Computed values

crystal	space group	system	theory	remark	result
aluminum indium phosphide AlIn3P4	P-43m	-	SevenNet-l3i5 (machine-learned potential)	-	formation energy -0.3 eV per atom
Ti-Ni-Al compound TiNiAl2	Pmc2_1	-	r2SCAN	-	electronic density of states near the Fermi level (within about 0.2 eV) 0.716 states/eV per atom
barium calcium titanium oxide BaCaTi2O6	P4/mmm	-2% uniaxial strain along [001]	PBE	doubtful	m_h* (harmonic average over directions) 1.201 m_e
HfSTe	-	sheet	PBEsol	-	unit-cell edge length a 3.679 Å; lattice parameter b 6.471 Å; avg. NN distance r_NN 2.637 Å; height difference Δz between the highest and lowest atoms 3.808 Å
B20 CoSi	P213	-	PBEsol	-	frequency of the lowest Γ-point optical mode (negative values denote imaginary frequencies) 209.6 1/cm
zirconium titanium oxide ZrTi3O8	Cmmm	-	r2SCAN	-	formation energy -3.4 eV per atom
hafnium tungsten oxide HfWO5	Pmn2_1	-3.6% uniaxial strain along [100], other dimensions held	HSE06@PBE	-	calculated smallest valence-to-conduction band gap at the same k-point 2.647 eV
C	-	nanosheet, +2% uniaxial strain in its plane, at right angles to a shortest lattice vector	PBE	doubtful: the k-mesh, or the interpolation on it, may be too coarse; without LO-TO splitting	ω_max(Γ) 1541 1/cm
palladium platinum nickel silicide PdPt3Ni4Si8	Pm	-	PBEsol	-	average distance from the Pd site to its 10 nearest neighbors 2.617 Å
GeSn3O4	-	nanosheet	PBEsol	-	electron affinity χ 2.9 eV
Ge3C5	P-43m	on the lattice of Si3C5	PBE	without LO-TO splitting	ω_max(Γ) 916 1/cm
Ca-Mg-Pd-Hg compound Ca2MgPdHg	Imm2	-	PET-OMat-S (machine-learned potential)	-	G_Hill 15.18 GPa; Young's modulus E in the Hill approximation 40.67 GPa
Cd2TeSe	P4mm	-	rev-vdW-DF2	-	cell volume per atom 26 A^3/atom
OsIrSe4	P2/m	at 2 GPa	rVV10	-	distance from Os to its farthest first-shell neighbor 2.530 Å; ΔV/V -3.054 %
ZrH2	I41/amd	-	PBE	-	electronic density of states near the Fermi level (within about 0.2 eV) 0.483 states/eV per atom
Ge2Sb2Te5	Cm	+1% biaxial strain in the (001) plane	SevenNet-l3i5 (machine-learned potential)	-	elastic strain energy 1.380 meV atom⁻¹; mean biaxial stress (tension positive) 0.676 GPa